{"formula": "Sc6P2Te3S", "sg": "P-1", "case": "As substituting for P, 1 in 6", "xc": "SG4", "density of states within about 0.4 eV of the Fermi energy [states/eV per atom]": 0.434}
{"formula": "Zr5Ru", "sg": "P4/mmm", "case": "Hf_Zr (site 3 of 3), 1 in 20", "xc": "BEEF-vdW", "density of states within about 0.4 eV of the Fermi energy [states/eV per atom]": 1.168}
{"formula": "Ba2RhNi", "sg": "R3m", "xc": "LDA", "density of states within about 0.4 eV of the Fermi energy [states/eV per atom]": 0.996, "largest atomic spin magnetic moment [μB]": 0.000}
{"formula": "Co7Ni", "sg": "Fm-3m", "xc": "r²SCAN", "density of states within about 0.4 eV of the Fermi energy [states/eV per atom]": 0.866, "spin polarization near EF [%]": -72.19, "largest atomic spin magnetic moment [μB]": 1.945}
{"formula": "NbWCo3Ni3", "sg": "Amm2", "xc": "r²SCAN", "density of states within about 0.4 eV of the Fermi energy [states/eV per atom]": 0.688}
{"formula": "BiMn7O12", "sg": "Cm", "case": "V_O (q = 0) (site 4 of 8), 40-atom cell", "xc": "GGA-PBEsol", "density of states within about 0.4 eV of the Fermi energy [states/eV per atom]": 0.410, "spin polarization near EF [%]": -7.77, "cell spin magnetic moment [μB]": 55.41, "largest atomic spin magnetic moment [μB]": 3.754}
{"formula": "L21 TaCo2Ga", "xc": "BEEF-vdW", "density of states within about 0.4 eV of the Fermi energy [states/eV per atom]": 0.428, "spin polarization near EF [%]": 16.65, "largest atomic spin magnetic moment [μB]": 1.007}
{"formula": "Y3RhIn2Al3", "sg": "P31m", "case": "Si substituting for Al, 1 in 9", "xc": "HSE", "density of states within about 0.4 eV of the Fermi energy [states/eV per atom]": 0.274}
{"formula": "Ag2Au3In", "sg": "C2", "xc": "r²SCAN", "density of states within about 0.4 eV of the Fermi energy [states/eV per atom]": 0.297, "alloy formation enthalpy from the R32 parent compounds Ag5In and Au5In [meV atom⁻¹]": -50.12}
{"formula": "Hf2TiSe4Te2", "sg": "C2/m", "case": "Y_Hf, 1 in 6", "xc": "BEEF-vdW", "density of states within about 0.4 eV of the Fermi energy [states/eV per atom]": 0.295}
{"formula": "β-MoGe2", "sg": "I4/mmm", "xc": "LDA", "density of states within about 0.4 eV of the Fermi energy [states/eV per atom]": 0.265}
{"formula": "Ca2PdZn4Si3", "sg": "P-4m2", "case": "Na_Ca, 1 in 8", "xc": "r2SCAN+SOC", "density of states within about 0.4 eV of the Fermi energy [states/eV per atom]": 0.307}
{"formula": "Y2Ge3", "sg": "Immm", "case": "neutral Ge vacancy (9-fold site), 25-atom cell", "xc": "GGA-PBEsol", "density of states within about 0.4 eV of the Fermi energy [states/eV per atom]": 0.393}
{"formula": "FeAl3Si2", "sg": "I4cm", "case": "V_Al (q = 0) (9-fold site), 24-atom cell", "xc": "r2SCAN+rVV10", "density of states within about 0.4 eV of the Fermi energy [states/eV per atom]": 0.305}
{"formula": "Hf5Zn", "sg": "Cmmm", "xc": "r²SCAN", "density of states within about 0.4 eV of the Fermi energy [states/eV per atom]": 0.949}
{"formula": "Mg8Ag2In", "sg": "Imm2", "xc": "HSE", "density of states within about 0.4 eV of the Fermi energy [states/eV per atom]": 0.289}
{"formula": "TaSi3C4", "sg": "Amm2", "xc": "SOGGA", "density of states within about 0.4 eV of the Fermi energy [states/eV per atom]": 0.275}
{"formula": "Pd12InSb3", "sg": "P4/mmm", "case": "Sn_Sb (site 1 of 2), 1 in 6", "xc": "LDA (VWN)", "density of states within about 0.4 eV of the Fermi energy [states/eV per atom]": 0.414}
{"formula": "Ti3Ir2Sn3", "sg": "P-62m", "xc": "LDA", "density of states within about 0.4 eV of the Fermi energy [states/eV per atom]": 0.751}
{"formula": "Hf5ZrC3O2", "sg": "P1", "xc": "GGA-PBEsol", "density of states within about 0.4 eV of the Fermi energy [states/eV per atom]": 0.276, "arithmetic mean of the Voigt and Reuss shear moduli [GPa]": 125.5, "Young's modulus (Voigt–Reuss–Hill average) [GPa]": 313.8, "alloy formation enthalpy from the C2/m parent compounds Zr6C3O2 and Hf6C3O2 [meV atom⁻¹]": -1.797, "isotropic Poisson ratio (VRH)": 0.250, "aggregate compressional wave velocity VP [km/s]": 5.555}
{"formula": "Ta4NbWP6", "sg": "Imm2", "case": "V_P (q = 0) (next to 1 Nb and 5 Ta), 36-atom cell", "xc": "r2SCAN+D3(BJ)", "density of states within about 0.4 eV of the Fermi energy [states/eV per atom]": 0.331}
{"formula": "Au4Ag", "sg": "I4/mmm", "case": "Ag_Au (q = 0) (next to 4 Ag and 8 Au), 25-atom cell", "xc": "GGA-PBEsol", "density of states within about 0.4 eV of the Fermi energy [states/eV per atom]": 0.253}
{"formula": "Zr4SnSe5Te5", "sg": "P3m1", "xc": "LDA", "density of states within about 0.4 eV of the Fermi energy [states/eV per atom]": 0.268}
{"formula": "Si8C7Ge", "sg": "Pmm2", "xc": "GGA-PBEsol", "density of states within about 0.4 eV of the Fermi energy [states/eV per atom]": 0.076}